Calculated properties

dissociation of adsorbed Rh(PF3) into Rh* and PF3* on Rh(111) / rev-vdW-DF2 / dTS(Rh-P), breaking bond 2.81 angstrom / magnitude of the imaginary vibrational wavenumber at the saddle point, slab kept rigid 76 cm^-1 / net Bader charge of the adsorbate at the transition state 0.04 e / ZPE correction to Ea,fwd -0.01 eV
SiO2/Si0.5Ge0.5(001) system with the in-plane lattice parameter fixed to that of Si, Si atom (bonded to 2 O at 1.67 Å, 1 B at 1.94 Å and 1 Ge at 2.42 Å; bonded to the added B; 0.5 Å into the amorphous SiO2 from the interface) at a Si dangling bond (backed by two Si and one Ge, a centre of the Pb family) with B in place of the Si (charge -1; spin moment 1 μB; 1.1 Å into the Si0.5Ge0.5 from the interface) in a stack / r2SCAN ΔSCF on HSE06 geometries (remark: atoms' shifts narrowly missed their lab check; one small model of the interface; the alloy is an ordered stand-in; the mean of any spin-split line; the frozen core made Si's shifts 12% too large in test molecules) / Si 2p CLS vs. the same atom with the defect absent -0.70 eV
wurtzite ZnO with Be on 25% of the cation sites, (0001) film at -1% biaxial strain, one quasi-random Zn36Be12O48 cell, single domain / r2SCAN meta-GGA (remark: not checked against measurements) / elastic constant C11 249 GPa / elastic constant C12 136 GPa / elastic constant C13 114 GPa / elastic constant C33 254 GPa / elastic constant C44 50 GPa
bare Cu(111) surface, N atom (bonded to H, N and C) of intact adsorbed benzotriazole, adsorbed at a surface density of 1.14 × 10¹⁴ per cm² / r2SCAN+rVV10 / d_N-H 1.01 angstrom / d_N-N 1.35 angstrom / d_N-C 1.36 angstrom / height along the surface normal, measured from the adsorbate-free slab's topmost heavy atom 2.9 angstrom
α-SnO (space group P4/nmm), In on Sn's site / HSE06 hybrid DFT (remark: this method missed its lab check) / maximum stable charge state 0.00 e / lowest stable net charge -1 e
MoN (space group Pnma), Ag migration by the vacancy mechanism, on Mo's site, paired with a vacancy of Mo, axes b < c < a / RPBE on r2SCAN geometries (remark: not checked against measurements; the perfect host can distort, which makes this less sure; a structure wasn't relaxed in its final electronic state) / solute–vacancy binding enthalpy at 0 K (positive when the pair is bound) 0.54 eV
hexagonal TaB2 (tantalum diboride) (space group P6/mmm), hydrogen trapped by the tantalum vacancy / RPBE on rescaled r2SCAN geometries (remark: not checked against measurements; the real crystal is probably full of vacancies, unlike this ideal one) / log10 of the vacancy-to-host-atom ratio at which half of the hydrogen is trapped at 100 °C -15.9 / log10 of the vacancy-to-host-atom ratio at which half of the hydrogen is trapped at 400 °C -9.3 / log10 of the vacancy-to-host-atom ratio at which half of the hydrogen is trapped at 800 °C -6.3
α′-Ag3In, DFT-r2SCAN optimised crystal structure / HSE06 + Boltzmann transport with a constant mean free path (remark: the same calculation in r2SCAN missed its lab check) / ordinary Hall coefficient R0 in the weak-field limit at 295 K (negative for electron-like carriers) -0.027 ×10⁻¹⁰ m³/C
H⁻ production by DEA to gas-phase InH2Cl with InHCl as the neutral fragment / B2GP-PLYP-D3(BJ)//ωB97X-D3(BJ) (remark: not checked against measurements) / thermochemical onset at 0 K 2.31 eV
reaction MoCl5* + SiH3* → MoCl4* + SiH3Cl* on the Si-terminated Mo3Si(110) surface / rev-vdW-DF2 (remark: this method missed its lab check; close to its periodic image, so may depend on the cell's size) / transition-state energy relative to the separately adsorbed reactants 0.88 eV
H at an interstitial site in amorphous In-Ga oxide (In:Ga = 1:2 at. ratio), electron chemical potential at the CBM, 32 sampled sites that can bind excess electrons / HISS (remark: a learned potential made the glass) / proportion of sites with equilibrium charge state +1 84 % / proportion of sites with equilibrium charge state -1 16 %
surface reaction CH3CH2CH2CH* → CH3CH2CH2C* + H* on the Al-terminated γ-TiAl(110) surface / harmonic transition-state theory on RPBE//rev-vdW-DF2 / log10 of the forward rate constant in s⁻¹ at 200 °C 9.5 / log10 of the forward rate constant in s⁻¹ at 300 °C 10.2 / log10 of the forward rate constant in s⁻¹ at 400 °C 10.6 / log10 of the reverse rate constant in s⁻¹ at 300 °C, per site at unit coverages 6.2
ionizing electron–FeI2(CO) collision in the gas phase that yields the FeI2 cation, a neutral CO fragment and 2 free electrons / r2SCAN-D4//ωB97X-D3(BJ) (remark: not checked against measurements; a ground state's spin is unsure) / thermochemical onset at 0 K 9.51 eV
interstitial N at the coherent interface of C54 TiSi2(001) with O-terminated α-quartz SiO2(0001), one solute atom per 0.59 nm², matched at 1:1 surface cells, rotated by 0.1°, SiO2 strained by -2.9% and -3.4%, with a the shortest axis and c the longest / r2SCAN meta-GGA (remark: not checked against measurements; an idealized interface, with no sites tried inside the SiO2) / energy of the solute at its most stable segregation site minus that at an interstitial site in bulk TiSi2 -2.41 eV
gas-phase reaction Bi(NMe2)3 + H2O → Bi(NMe2)2(OH) + HNMe2 / transition-state theory on ωB97M(2)//PBE0-D3(BJ) (remark: not checked against measurements; the barrier from the reactants' complex may be much higher) / log10 of the pseudo-first-order rate constant in s⁻¹ at 100 Pa of co-reactant and 200 °C 2.0 / log10 of the pseudo-first-order rate constant in s⁻¹ at 100 Pa of co-reactant and 300 °C 2.2 / log10 of the pseudo-first-order rate constant in s⁻¹ at 100 Pa of co-reactant and 400 °C 2.3
a parallel bilayer of WSi2N4 on MoSi2N4 in AbBcBbA CaAbAaC stacking, sites lettered from the bottom, anions in capitals, strained to a common lattice / HSE06 on r2SCAN+rVV10 geometries (remark: not checked against measurements) / valence band edge Ev at the zone centre relative to the vacuum above the top surface -5.566 eV / fraction of the VBM state localized on layer 1 from the bottom 1 % / fraction of the VBM state localized on layer 2 from the bottom 99 % / energy of the conduction band bottom at K with the top-side vacuum level set to zero -3.629 eV / contribution of layer 1 from the bottom to the conduction band minimum 100 % / contribution of layer 2 from the bottom to the conduction band minimum 0.00 %